DFT results

potassium iridium silicide KIr2Si2 in I4/mmm, no. 139, (001) slab, sites: 1; the study of adsorption in the RPA (on RPBE's orbitals and r²SCAN's structures); adsorption energy of CO in the RPA: -0.10 eV
intermetallic Mg13Cu15Be5 in Cm, no. 8, (001) slab; r2SCAN; surface energy: 0.80 J/m2
ordered InSb0.5As0.5 in P2_12_12_1, no. 19; r²SCAN+rVV10; density: 5.37 g/cm³; cohesive energy: 2.98 eV/atom
Zn2In2Al7P9 in Imm2; r²SCAN+rVV10; energy of formation: -0.51 eV/atom